{"compound": "(111) surface of aluminum, initially bare, with 10.9 chlorine atoms added per square nanometer", "system": "recoil ejection of AlCl from the surface, kick along the outward normal to the group fragment of 1 Al and 1 Cl as a whole with ligands that it shared with its neighbours, which has 7 Al-Al and 1 Cl-Al bonds to the surface and whose Al lies 5.66 Å below the highest atom, 0.83 nm² cell at 0 K, one trajectory after a recoil of 3.125 eV", "method": "r²SCAN molecular dynamics", "kinetic energy of the fragment of 1 Al and 1 Cl along the normal (at 17.06 fs) [eV]": 2.65, "kinetic energy of the fragment of 1 Al and 1 Cl along the normal (at 36.17 fs) [eV]": 2.06, "kinetic energy of the fragment of 1 Al and 1 Cl along the normal (at 57.13 fs) [eV]": 1.62, "kinetic energy of the fragment of 1 Al and 1 Cl along the normal (at 81.34 fs) [eV]": 1.20, "kinetic energy of the fragment of 1 Al and 1 Cl along the normal (at 111.74 fs) [eV]": 0.78, "kinetic energy of the fragment of 1 Al and 1 Cl along the normal (at 145.71 fs) [eV]": 0.47}